DFT results

- TaTiN [#156]: DFT-LDA density of states within about 0.4 eV of the Fermi energy 0.338 states/eV per atom